Simulation summary

At the GGA-PBEsol level, V substituting for Mo (site 2 of 2) in Ca3MoO6 [R-3] (1 in 4) shows a calculated widest gap near the Fermi level of 2.288 eV and a calculated gap between filled and empty levels of 0.037 eV.
According to HSE06, a barium substitutional on calcium (Ba<sub>Ca</sub>) in Tl<sub>2</sub>CaO<sub>4</sub> [Cmcm] (1 in 6) has a calculated widest gap near the Fermi level of 1.033 eV and a calculated gap between filled and empty levels of 1.033 eV.